Simulation summary

interstitial hydrogen near the Al2O3/Si(001) heterointerface, 0.8 Å into the Si from interface 1, the upper (001) face of Si against Al2O3, bonded to 1 O at charge +1, bonded to 1 Si at charge -1 by TASK (remark: one site in one model; shallow levels aren't counted; its depth differs with its charge) => stable charge across the gap of Si 1 e
Ge(100)-(2×1) with the dangling bond of each dimer atom saturated by H, band of the C-C stretch of CH3 bonded to C (mixed with the rock of CH3 bonded to C; the higher in wavenumber of 2 such; one mode per cell) at the reacting site after the step Ge-H* + Hf(NEtMe)4 → Ge-Hf(NEtMe)3* + HNEtMe, 1.3 nm² cell by PBEsol (remark: the product may have lower forms) => mean length of the stretching bonds 1.524 Å
bare Ir(111), C atom (bonded to 3 H and C; one of 4 alike) of intact adsorbed Zr(NEtMe)4, coverage 0.63 per nm² by r²SCAN on r²SCAN+rVV10 geometries => Bader charge of C (ground state) -0.03 e, range of the initial-state C 1s shifts over the like atoms (highest less lowest) 0.43 eV
the gas-phase ligand exchange SnCl2 + SiH2Cl2 → SnHCl + SiHCl3 by ωB97X-D3(BJ) => activation entropy at 298 K and 1 bar (from separated reactants, singlet path) -167.7 J/(mol K), zero-point contribution to the activation enthalpy (from separated reactants, singlet path) 3.6 kJ/mol
aqueous-phase Ge–O bond cleavage by H2O in the Ge(OH)3-OSiH3 model cluster for the oxide of SiGe, 1 further explicit water, in pure water, associative path by PBE0-D3(BJ)/SMD//B3LYP-D4 (remark: this method missed its lab check) => Gibbs energy of the reactant complex relative to the separated reactants (25 °C) 12.3 kJ/mol, Gibbs energy of the intermediate relative to the separated reactants (adduct, 25 °C) 33.6 kJ/mol, Gibbs energy of the second transition state relative to the separated reactants (Ge-O breaks and 2 H transfers, 25 °C) 76.6 kJ/mol, Gibbs energy of the product complex relative to the separated reactants (25 °C) 21.8 kJ/mol
theta-Al2O3, Hf_Al–Si_Al, charge -1, spin 1/2, on the Al site with 4 O at a mean 1.77 Å and the Al site with 6 O at a mean 1.93 Å, about Cs symmetry, nucleus: Al with 6 O at 1.78 to 1.98 Å, 3.08 Å from the atom with the most spin, mean of 2 alike by PBEsol on HSE06 geometries => quadrupole coupling eQVzz/h of ²⁷Al -5.46 MHz, net spin on the atom (in its Voronoi cell) 0.009 electrons
Ti5Si3 [P63/mcm, hexagonal], Zr diffusion via vacancies, on Ti's site, paired with a vacancy of Ti by r2SCAN (remark: a structure wasn't relaxed in its final electronic state) => magnetic moment of Zr (in the lowest state) 0 μB, relaxation volume (in the lowest state) -0.1 Å³, shortest Zr-Si distance (in the lowest state) 2.64 Å, shortest Zr-Ti distance (in the lowest state) 3.16 Å
cubic In2O3, S_O, charge 0, C1 symmetry, local vibrational mode: the only one, mainly a stretch of In-S, in a phonon gap by HSE06 at r²SCAN's lattice (remark: its lab check passed, but had no case like this; may lie within the host's longitudinal optical band) => harmonic wavenumber 272 cm-1
CH3CH2I(ads) → CH2CH2I(ads) + H(ads) on Mo(110) at a CH2CHCHCH2 precoverage of 1.8 nm⁻², 1.12 nm² cell by rev-vdW-DF2 (remark: this method missed its lab check on clean surfaces' barriers; the layer has a lower arrangement that the search missed; the saddle is mainly another motion than the bond's breaking; further bonds break past the saddle) => activation barrier from the adsorbed reactant 0.12 eV
monoclinic HfO2, La_Hf–Zr_Hf, charge +1, spin 1, about C1 symmetry, nucleus: Zr with 7 O at 2.05 to 2.20 Å, part of the defect, 2.05 Å from the atom with the most spin by PBEsol on HSE06 geometries (remark: the isotropic part is numerically unsure by about 3 MHz; the isotropic part lacks core polarization) => isotropic ⁹¹Zr hyperfine coupling a 5.15 MHz
clean GaN(10-10) surface, etch step *NH2 + *NH → *N + NH3(g) (NH3 forming from NH2 and a neighbouring NH; once the site has reacted with 3 HBr), 0.99 nm² cell by HSE06-D3(BJ)//r²SCAN+rVV10 (remark: the initial surface may have a lower form) => computed gap of the thin slab with its surface states (before the step) 2.98 eV, highest occupied level of the slab (before the step, relative to vacuum) -7.39 eV, lowest unoccupied level of the slab (before the step, relative to vacuum) -4.41 eV
gas-phase abstraction reaction of ZrF4 with GeH3 to give ZrF3 and GeH3F by r²SCAN-D4//ωB97X-D3(BJ) (remark: the same calculation in ωB97M-V missed its lab check on transition metals' reaction enthalpies) => reaction enthalpy at 298 K 130.1 kJ/mol
post-reaction adduct of the vapor-phase protonolysis RhF6 + HN(CH3)2 → Rh(N(CH3)2)F5 + HF, quartet by ωB97X-D3(BJ) => entropy at 298 K and 1 bar relative to the separated reactants -120.0 J/(mol K), total Hirshfeld charge on the first reactant's atoms -0.50 e, net spin population on the first reactant's atoms 2.04
Zn_5/GaAs(110) (clean surface), lowest form found, unreacted with the surface by r²SCAN+rVV10 (remark: this method missed its lab check; may include a change of the surface itself; the flat form isn't level) => energy to detach one atom as an isolated adatom 0.14 eV
A-type La2O3, N_O, net spin 1 μB at charge 0 and 0 μB at charge -1 by HSE06 (remark: such values missed their lab check) => relaxation energy (charge 0, from the geometry of charge -1) 0.87 eV, Huang Rhys factor (charge 0, from the geometry of charge -1) 28, effective phonon energy (charge 0, along the 0/-1 configuration coordinate) 24 meV, relaxation energy (charge -1, from the geometry of charge 0) 0.89 eV, Huang Rhys factor (charge -1, from the geometry of charge 0) 29, effective phonon energy (charge -1, along the 0/-1 configuration coordinate) 24 meV
amorphous In-Ga-Zn oxide (In:Ga:Zn = 2:3:1), O atom (bonded to 1 In and 2 Ga; 3.67 Å from the defect) at an O vacancy (charge +2; the missing O was bonded to 1 In and 2 Ga; nearest metals Ga at 2.2 Å, In at 2.2 Å, Ga at 2.8 Å, Zn at 3.0 Å and In at 3.1 Å) by r2SCAN (remark: not checked against measurements; a learned potential made the glass; without the cell's charged background, about 0.2 eV higher per unit of positive charge; with the core hole its sign may differ) => initial-state O 1s binding-energy shift (relative to its element's mean in the defect-free film) 0.44 eV, initial-state O 1s binding-energy shift (relative to the same atom without the defect) -0.18 eV
gas-phase ligand exchange Cu(hfac)(cod) + BH3 → CuH(cod) + BH2OC(CF3)(CHC(CF3)(O)), cod: 1,5-cyclooctadiene, hfac: hexafluoroacetylacetonate by ωB97M-V//ωB97X-D3(BJ) (remark: not checked against measurements) => reaction enthalpy at 298 K 29.1 kJ/mol, Gibbs energy of reaction at 100 °C and 1 bar 13.5 kJ/mol, Gibbs energy of reaction at 200 °C and 1 bar 8.4 kJ/mol, Gibbs energy of reaction at 300 °C and 1 bar 3.2 kJ/mol, Gibbs energy of reaction at 400 °C and 1 bar -2.1 kJ/mol
clean Al(111), band of the C-H stretch of CH3 bonded to N (mixed with the antisymmetric C-H stretch of CH3 bonded to N; the higher in wavenumber of 2 such; 2 modes per cell) at the reacting site after the step SiMe3(NMe2) → SiMe3* + NMe2*, 1.1 nm² cell by PBEsol (remark: the product may have lower forms) => mean length of the stretching bonds 1.112 Å
C [Fd-3m, cubic], Ag_C, charge -2, spin 1/2, about Cs symmetry, nucleus: C with 3 C at 1.47 to 1.49 Å and 1 Ag at 1.90 Å, 3.05 Å from the atom with the most spin, mean of 2 alike by r²SCAN on HSE06 geometries => net spin on the atom (in its Voronoi cell) 0.068 electrons
beta-Ga2O3 [C2/m, monoclinic], Bi_Ga, on the Ga site with 6 O neighbours at a mean 2.00 Å, net spin 0 μB at charge +2 and 1 μB at charge +1 by HISS (remark: this method missed its lab check) => transition level above valence band (+2/+1) 2.73 eV, transition level below conduction band (+2/+1) 2.66 eV
clean Co(0001), surface Co atom (bonded to 9 Co, and to S of the adsorbate; 0.1 Å above the adsorbate-free surface's top heavy atom; one of 3 alike) beside reacted COS (split into CO (on Co) and S (on Co)), coverage 1.19 per nm² by RPBE ΔSCF on r²SCAN+rVV10 geometries (remark: its lab check passed, but had no case like this; its calibration, in a metal, may not carry over; other products may be lower; about the mean of a spin-split line) => core-level Co 2p3/2 binding energy (from the Fermi level, calibrated to one measured line) 778.21 eV
reaction Ni(iPr-amd)2* → Ni(iPr-amd)* + iPr-amd* on Ni/Si-terminated NiSi(111) precovered with 3.9 I per nm², 1.54 nm² cell, iPr-amd: N,N'-diisopropylacetamidinate by rev-vdW-DF2 (remark: this method missed its lab check on clean surfaces' barriers; the surface itself rearranges; the layer rearranges into a higher form than its reference, and a lower one may exist; close to its periodic image, so may depend on the cell's size; the path may rise further; a lower path may have been missed; getting through the layer probably has a higher barrier; only an estimate, as no saddle converged) => activation barrier from the adsorbed reactant 0.41 eV, energy of the transition state relative to the gas-phase reactant -1.02 eV
Sn_4 adsorbed on pristine β-Si3N4(0001), lowest form found, unreacted with the surface by PBEsol (remark: the same calculation in r2SCAN+rVV10 missed its lab check; the program warned about an electronic state; the surface is metastable, as it has a lower form) => binding energy per atom against free atoms (positive if bound) 4.50 eV
monoclinic HfO2(001) on amorphous SiO2, Hf atom (bonded to 6 O at 2.03 to 2.15 Å; 2.3 Å from the defect's centre; 6.2 Å into the monoclinic HfO2 from the other interface) at an O vacancy (charge +2; 5.9 Å into the monoclinic HfO2 from the interface) in a stack by PBEsol ΔSCF on HSE06 geometries (remark: atoms' shifts narrowly missed their lab check; one small model of the interface; the frozen core made Hf's shifts 21% too large in test molecules) => core-level Hf 4f binding-energy shift (relative to the same atom without the defect) 0.43 eV, initial-state part of the Hf 4f shift (relative to the same atom without the defect) 0.43 eV, final-state (screening) part of the Hf 4f shift (relative to the same atom without the defect) 0.00 eV
amorphous In-Ga-O with In:Ga = 1:5, O atom (bonded to 1 In and 2 Ga; 2.84 Å from the defect) at interstitial H (charge -1; as H on metal; nearest metals Ga at 1.6 Å, In at 2.0 Å, In at 3.3 Å, Ga at 3.4 Å and Ga at 3.5 Å) by HSE06 on r²SCAN geometries (remark: such values missed their lab check; a learned potential made the glass; usually not the lowest form at this charge) => quadrupole coupling C_Q of ¹⁷O 5.43 MHz
Si36O75H6 model of amorphous SiO2 with a 1:6 OH-to-Si ratio, reaction Si-O + CH3OH → Si-OCH3 + H-O of one molecule with one Si-O bond, at one 1.63 Å bond picked for a low transition state, with the attacked Si bonded to 4 O, and the leaving O to 2 Si at an angle of 138° to the bond by r²SCAN on r²SCAN+rVV10 geometries (remark: not checked against measurements; the glass is a bond-switching model) => energy of the molecule beside the bond before it reacts (relative to the free gas and the empty glass) -0.29 eV
amorphous In-Ga-Zn oxide (In:Ga:Zn = 1:3:2), O atom (bonded to 2 Ga and 1 Zn; 3.63 Å from the defect) at an O vacancy holding one H (charge +1; as H on metal; the missing O was bonded to 2 Ga and 1 Zn; nearest metals Ga at 1.8 Å, Zn at 2.0 Å, Ga at 2.8 Å, Zn at 3.3 Å and Ga at 3.5 Å) by r2SCAN (remark: not checked against measurements; a learned potential made the glass; includes a lasting rearrangement of the glass; without the cell's charged background, about 0.2 eV higher per unit of positive charge; with the core hole its sign may differ) => initial-state O 1s binding-energy shift (relative to its element's mean in the defect-free film) -0.01 eV, initial-state O 1s binding-energy shift (relative to the same atom without the defect) 0.04 eV
Si dangling bond backed by two Si and one O, with the dangling-bond Si swapped for P, near the HfSiO4 interface on Si(001), 0.6 Å into the Si from interface 2, the lower (001) face of Si against HfSiO4 by r2SCAN (remark: one site in one model; shallow levels aren't counted) => stable charge across the gap of Si 0.00 e
bare m-WO3(001), band of the Mo-Cl stretch of Cl bonded to Mo (mixed with the W-O stretch of O bonded to Mo and W; one mode per cell) at the reacting site after the step MoO2Cl2 → MoO2Cl* + Cl*, 1.1 nm² cell by r²SCAN+rVV10 (remark: not checked against measurements; the product may have lower forms) => infrared intensity (per cell, field normal to the surface) 6.7 km/mol
aqueous cleavage of the Si-O bond of SiF-O at a corner of the prism Si6O9, on the edge between its two triangles, whose other corners bear H (a cluster model of SiO2) by acid hydrolysis with H3O⁺, 3 further explicit waters, etchant at 1 mol/L, associative path by ωB97M-V/SMD//B3LYP-D4 (remark: this method missed its lab check; a structure keeps a stray imaginary mode; probably too high, as the hydronium must stay beside the bond) => Gibbs energy of the fourth transition state relative to the separated reactants (Si-O breaks, 25 °C) 101.9 kJ/mol
Al2SiO5 with an amorphous structure, reaction Al-O + H2 → Al-H + H-O of one molecule with one Al-O bond, at one 1.92 Å bond picked for a low transition state, with the attacked Al bonded to 5 O, and the leaving O to 3 Al at angles of 124° and 127° to the bond, before the molecule comes by r²SCAN+rVV10 (remark: a learned potential made the glass) => Bader charge of the attacked Al 2.51 e, Bader charge of the leaving O -1.66 e
amorphous phase of In-Ga-Zn-O with 5:1:3 cation stoichiometry, O atom (bonded to 1 Ga and 3 Zn; 3.19 Å from the defect) at interstitial H (charge -1; as H on metal; nearest metals In at 2.0 Å, In at 2.0 Å, Zn at 2.6 Å, Zn at 3.0 Å and Ga at 3.2 Å) by r2SCAN (remark: such values missed their lab check; a learned potential made the glass; usually not the lowest form at this charge) => quadrupole coupling C_Q of ¹⁷O 3.10 MHz, field-gradient asymmetry η 0.57